Calculated properties

Ti-doped m-HfO2 (P21/c), 6.25 cat% Ti, film constrained in plane to the (001) net of the polar phase, biaxially strained by -1%, own lowest-energy orientation, alloy modeled by one Hf30Ti2O64 SQS by r²SCAN+rVV10 → mean Born effective charge of Ti 5.10 e, mean Born effective charge of Hf 5.17 e, mean Born effective charge of O -2.58 e
OH-covered Cu2O(100) (5.6 bridging OH per nm²), a model for native Cu oxide, reaction HfCl4 → HfCl3* + Cl* at a full inhibitor layer of (dimethylamino)trimethylsilane (bound by SiMe3(NMe2) + H* → SiC3H9* + C2H7N; 2.8 per nm²), 10 Pa gas pressure, 1.43 nm² cell by transition-state theory on rev-vdW-DF2//r²SCAN+rVV10 (remark: not checked against measurements; with estimated vibrations) → Arrhenius activation energy of the reaction from the adsorbed state (250 °C) 1.32 eV, log10 of the rate constant of the reaction from the adsorbed state in s⁻¹ (250 °C) -1.7, log10 of the reaction probability per collision (250 °C) -16.2
adsorbed layer of C atoms on Ir(111), surface cell area 1.03 nm² by rev-vdW-DF2 → mean formation energy per adsorbate (1.0 per nm², against CH4(g) and H2(g)) 1.38 eV, mean formation energy per adsorbate (3.9 per nm², against CH4(g) and H2(g)) 1.53 eV, mean formation energy per adsorbate (5.8 per nm², against CH4(g) and H2(g)) 1.76 eV, mean formation energy per adsorbate (6.8 per nm², against CH4(g) and H2(g)) 1.87 eV, mean formation energy per adsorbate (7.8 per nm², against CH4(g) and H2(g)) 2.01 eV, mean formation energy per adsorbate (9.7 per nm², against CH4(g) and H2(g)) 2.28 eV
diamond cubic Si in Fd-3m, Zn on Si's site next to interstitial Fe, charge -1, spin 3/2, about C3v symmetry, nucleus: Si with 4 Si at 2.34 to 2.36 Å, 4.8 Å from the atom with the most spin, mean of 3 alike by DD-PBE0 on HSE06 geometries → net spin on the atom (in its Voronoi cell) 0.010 electrons
gas-phase dissociative ionization e⁻ + BMe2(SiCl3) → BMe(SiCl3)⁺ + CH3 + 2 e⁻ by r²SCAN-D4//ωB97X-D3(BJ) (remark: not checked against measurements) → thermochemical threshold energy at 0 K 11.12 eV
initially clean amorphous HfO2 after adsorption of 5.0 HCl/nm², removal of one surface atom as H2O(g), 1.20 nm² surface cell by RPBE//r²SCAN+rVV10 (remark: not checked against measurements; a rebuilt layer, which a real surface needn't reach; an upper bound; one patch of a glass that a learned potential made) → removal energy (at the easiest site found, with any ligands taken from the surface) 0.93 eV
a-In-Zn-O (cation ratio In:Zn = 1:1), In atom (bonded to 6 O; 3.89 Å from the defect) at an O vacancy (charge 0; the missing O was bonded to 1 In and 3 Zn; nearest metals In at 1.7 Å, Zn at 1.7 Å, Zn at 1.7 Å, Zn at 2.6 Å and Zn at 3.3 Å) by LAK on r²SCAN geometries (remark: such values missed their lab check, which had only other elements; a learned potential made the glass) → quadrupole coupling C_Q of ¹¹⁵In -164 MHz
N2H4* dissociation into NH2NH* + H* on the Rh(111) surface at an acac coverage of 1.3 nm⁻², 1.57 nm² cell, acac: acetylacetonate by harmonic transition-state theory on rev-vdW-DF2 (remark: this method missed its lab check on clean surfaces' barriers; any barrier to entering the layer is left out) → log10 of the reaction probability per collision from the gas (300 °C, if the layer doesn't block it) 0.0
SiHCl adsorbate on the Si termination of hexagonal MoSi2(10-11) by optB88-vdW//rev-vdW-DF2 (remark: the same calculation in rev-vdW-DF2 missed its lab check) → formation energy (against SiH4(g), HCl(g) and H2(g)) -1.68 eV
beta-Ga2O3, Te incorporated on the O sublattice (TeO), oxygen site having 3 gallium neighbours, mean distance 1.91 Å, excess of spin-up over spin-down worth 0 μB at charge +4 and 1 μB at charge +3 by DFT-HSE06 (remark: the same atoms are lower as another defect; a lower electronic state was found; one charge is never the lowest (negative U); such values missed their lab check) → relaxation energy (charge +4, from the geometry of charge +3) 1.87 eV
dehydrated amorphous SiO2 with strained, exposed Si sites and 1.4 free OH/nm², C atom (bonded to H, 2 C and Ru; one of 5 alike) of intact adsorbed (2,4-dimethylpentadienyl)(ethylcyclopentadienyl)ruthenium, coverage 0.69 × 10¹⁴ cm⁻² by HSE06 ΔSCF on r²SCAN+rVV10 geometries (remark: its lab check passed, but had no case like this; one small patch, and a learned potential made the glass; the surface is metastable, as it has a lower form) → core-level C 1s binding energy (from the vacuum level of the adsorbate-free surface, calibrated to one measured line) 291.94 eV
a 5-layer stack of WS2 in AbA CaC AbA CaC AbA stacking, sites lettered from the bottom, anions in capitals by HSE06-D3(BJ) on r²SCAN+rVV10 geometries (remark: not checked against measurements) → electrostatic potential step (vacuum above minus below) 0.0 mV, out-of-plane 2D polarization (positive upward) 0.000 pC/m
Sc–Au pair (neutral atoms, isolated), lowest electronic state found, relative to the separated-atom limit by scalar-relativistic CCSD(T) (remark: not checked against measurements) → interaction energy (1 Å apart) 156.8 eV, interaction energy (1.1 Å apart) 99.32 eV, interaction energy (1.2 Å apart) 63.46 eV, interaction energy (1.3 Å apart) 40.74 eV, interaction energy (1.4 Å apart) 26.17 eV, interaction energy (1.5 Å apart) 16.56 eV
a C dangling bond (backed by three C, a C on a Si site of the top layer) near the interface of SiO2 on the polar faces of 4H-SiC (model 4), 0.9 Å into the 4H-SiC from interface 1, the Si face, (0001), of 4H-SiC against SiO2, total charge 0, reaction: C• + H2 → C-H + H by HSE06 + transition-state theory with a kT/h prefactor (remark: one path at one site in one model; this method missed its lab check) → log10 of the zero-point-corrected forward rate per second (at 125 °C) 7.1, log10 of the zero-point-corrected forward rate per second (at 400 °C) 9.7
amorphous InGaZnO4 of low density (4.75 g/cm³), O atom (bonded to 2 In and 1 Zn; 3.13 Å from the defect) at an O vacancy (charge +2; the missing O was bonded to 2 In and 1 Ga; nearest metals In at 1.9 Å, In at 2.5 Å, Ga at 2.7 Å, Ga at 3.4 Å and In at 3.8 Å) by LAK on r²SCAN geometries (remark: such values missed their lab check; a learned potential made the glass; the sign means little, as η is near 1) → quadrupole coupling C_Q of ¹⁷O 4.67 MHz
thorium at the coincidence-lattice interface of iridium (111) with the nitrogen-terminated (0001) face of WC-type TaN, areal solute density 1/1.02 nm⁻², commensurate 16:13 surface cells, θ = 13.9°, ε(TaN) = 2.7%, 2.7% by DFT-r2SCAN (remark: not checked against measurements; an idealized interface, with no sites tried inside the TaN) → segregation energy from a substitutional site in bulk Ir (negative if bound) (most stable site) -5.22 eV
antiparallel bilayer of GaSe-type AlTe on InSe midway between AbbA BaaB and AbbA CbbC stacking, sites labeled bottom to top, uppercase for anions and lowercase for cations, strained to the same lattice parameter by optB86b-vdW (remark: not checked against measurements) → electrostatic potential step (vacuum above minus below) 156.2 mV
gaseous HN3, name: hydrazoic acid by ωB97X-D3(BJ) → least positive Hirshfeld charge on one N atom that bears no H -0.09 e, most positive Hirshfeld charge on one N atom that bears no H 0.16 e, Hirshfeld charge on the NH group -0.07 e
W(110) with one top-layer W atom replaced by Pt by RPBE on rescaled rev-vdW-DF2 geometries (remark: the same calculation in rev-vdW-DF2 missed its lab check on pure metals) → substitution energy (Pt taken from solid Pt, W returned to solid W) -0.85 eV, segregation energy (from the like site 4.4 Å deep, negative if this site is favored) -1.72 eV
ferroelectric orthorhombic ZrO2, Mg interstitial (Mg_i), using elemental reference phases for the atomic chemical potentials by r²SCAN with HSE06 band edges (remark: a lower state may be missing; not checked against measurements) → formation energy with Fermi level in mid gap 0.10 eV, most stable charge with Fermi level in mid gap 2 e
4H-SiC, Al incorporated on the Si sublattice (AlSi), 4H phase, defect on the Si h site, charge state -1, without free-carrier scattering, orientationally averaged by PBEsol (partly with r²SCAN force constants) + T-matrix and Boltzmann transport (remark: the same calculation in r2SCAN missed its lab check on dopants that give free carriers; the defect's scattering is probably a little low) → threshold defect concentration (lowering the lattice thermal conductivity at 300 K by 10%) 9.4e+19 cm⁻³
gas-phase EI fragmentation of Ni(allyl) giving Ni⁺ + allyl• + 2e⁻ by ωB97M-V//ωB97X-D3(BJ) (remark: not checked against measurements; unsure, as CCSD(T) disagrees) → thermochemical threshold energy at 0 K 9.51 eV
the transition state of the gas-phase abstraction WCl5 + CH3 → WCl4 + CH3Cl, triplet path by ωB97X-D3(BJ) → magnitude of the imaginary frequency 416 cm-1, W-C distance (additional bond between the two reactants) 3.97 Å, W-C Mayer bond order (additional bond between the two reactants) 0.14, total Hirshfeld charge on the first reactant's atoms -0.06 e, net spin population on the first reactant's atoms 1.25
reaction Ir(CH3CH(CH2)CH3)(CO)3* → Ir(CH3C(CH2)CH3)(CO)3* + H* on Al/Ir-terminated IrAl(110) by optB88-vdW//rev-vdW-DF2 (remark: the same calculation in rev-vdW-DF2 missed its lab check; further bonds break past the saddle) → activation barrier from the adsorbed reactant 0.66 eV